| compound | symmetry | case | theory | result |
|---|---|---|---|---|
| GeSi<sub>2</sub> | I-4m2, #119 | +2% uniaxial strain along [001], other dimensions held | HSE06@PBE | calculated VBM–CBM gap 1.1 eV |
| Hf3MoN4 | Cmmm | - | PET-MAD-S 1.6 (machine-learned potential) | atomic volume 11 Å3/atom |
| In<sub>4</sub>AlP<sub>5</sub> | Imm2, #44 | - | GLLB-SC | electron effective mass 0.11 m0 |
| Hf<sub>3</sub>ZrO<sub>8</sub> | P-42m, #111 | - | PBE0@PBE | calculated direct gap E<sub>g</sub>,dir 7.213 eV |